compound, system, theory, remark, initial-state O 1s core-level shift (CLS) from the mean O binding energy in the defect-free film [eV], "initial-state contribution to the O 1s binding energy shift, referenced to the same atom with no defect present [eV]"
amorphous gallium zinc oxide with an atomic Ga:Zn ratio of 5:1, "O atom (bonded to 2 Ga and 1 Zn; 3.02 Å from the defect) at interstitial H (charge +1; as a hydroxyl; nearest metals Ga at 2.3 Å, Ga at 2.4 Å, Ga at 2.6 Å, Zn at 2.6 Å and Ga at 3.1 Å)", r2SCAN, "not checked against measurements; a learned potential made the glass; without the cell's charged background, about 0.2 eV higher per unit of positive charge; with the core hole its sign may differ", -0.14, 0.12
amorphous In-Ga oxide (In:Ga = 2:1), "O atom (bonded to 1 In and 2 Ga; 3.57 Å from the defect) at interstitial H (charge +1; as a hydroxyl; nearest metals In at 2.3 Å, In at 2.6 Å, In at 2.7 Å, In at 2.7 Å and Ga at 3.0 Å)", r2SCAN, "not checked against measurements; a learned potential made the glass; without the cell's charged background, about 0.2 eV higher per unit of positive charge; with the core hole its sign may differ", -0.06, 0.40